optB88-vdW//r2SCAN+rVV10 gives the reaction [C6H6N]* + ZnEt2 → Et* + [C6H6N]ZnEt (ZnEt2 = diethylzinc) at a full inhibitor layer of aniline (bound by aniline + OH* → C6H6N* + H2O; 4.2 per nm²), less one molecule per cell, on a-HfO$_2$ with a surface OH coverage of 6.7 per nm² (simulation cell cross-section 1.19 nm²) (remark: not checked against measurements; one patch of a glass that a learned potential made) a reaction energy (from the separated reactants to the adsorbed products) of 0.23 eV and a reaction energy (from the separated reactants to the separated products) of 1.31 eV.

r2SCAN+rVV10 gives the reaction Mn(iPr-amd)2 → Mn(iPr-amd)* + iPr-amd* (Mn(iPr-amd)2 = bis(N,N'-diisopropylacetamidinato)manganese) on bare TiN(100) slab (simulation cell cross-section 1.78 nm²) (remark: not checked against measurements) a reaction energy (from the separated reactants to the adsorbed products) of -2.55 eV.

r2SCAN+rVV10 gives the reaction O-H* + MoO2Cl2 → O-MoO2Cl* + HCl at a full inhibitor layer of (dimethylamino)dimethyl(3,3,3-trifluoropropyl)silane (bound by SiMe2(C2H4CF3)(NMe2) + H* → SiC5H10F3* + C2H7N; 2.1 per nm²) on a-SiO$_2$ with a surface OH coverage of 4.1 per nm² (simulation cell cross-section 1.45 nm²) (remark: not checked against measurements; one patch of a glass that a learned potential made; the slab has a lower form) a reaction energy (from the separated reactants to the adsorbed products) of 0.15 eV and a reaction energy (from the separated reactants to the separated products) of 0.49 eV.

r2SCAN+rVV10 predicts that the reaction MoCl5 → MoCl4* + Cl* at a full inhibitor layer of aniline (bound by aniline → C6H6N* + ½ H2; 2.7 per nm²) on bare tungsten(110) (simulation cell cross-section 1.48 nm²) (remark: not checked against measurements; other bonds change too; the inhibitors move aside, over an unknown barrier) has a reaction energy (from the separated reactants to the adsorbed products) of -3.54 eV.